Calculations on interstitial O near the orthorhombic Hf₀.₅Zr₀.₅O₂(100)/amorphous SiO₂ interface (0.8 Å past interface 2 into the amorphous SiO₂, for q = +2 bound to 1 O + 1 Si, for q = -2 bound to 1 Hf + 2 Si) with DFT (r2SCAN) (remark: one site in one model; shallow levels aren't counted; includes a wider rearrangement of the stack; its rebonding leaves an atom further out short of a bond) yield a stable charge with the Fermi level at the VBM of orthorhombic Hf0.5Zr0.5O2 of 2 e and a stable charge with the Fermi level at the CBM of orthorhombic Hf0.5Zr0.5O2 of -2 e.

Calculations on a vacant O site near the interface of orthorhombic-phase Hf₀.₅Zr₀.₅O₂(100) on amorphous Al₂O₃ (0.8 Å into the orthorhombic Hf0.5Zr0.5O2 from interface 1, at a site bonded to 1 Al + 1 Hf + 1 Zr) with TASK (remark: one site in one model; shallow levels aren't counted) yield a stable charge with the Fermi level at the VBM of orthorhombic Hf0.5Zr0.5O2 of 2 e and a stable charge with the Fermi level at the CBM of orthorhombic Hf0.5Zr0.5O2 of 0.00 e.